At the WC level, Hf$_2$Ta$_3$VC$_4$ [C2, #5] (remark: doubtful: it includes the strain energy of another functional's geometry) shows a ΔE$_{mix}$ vs. Immm HfV$_2$C$_2$ and Immm HfTa$_2$C$_2$ of 16.68 meV atom⁻¹.